Q: What does HSE03 give for antifluorite Rb$_{2}$Te?
A: The calculated smallest direct gap is 2.784 eV.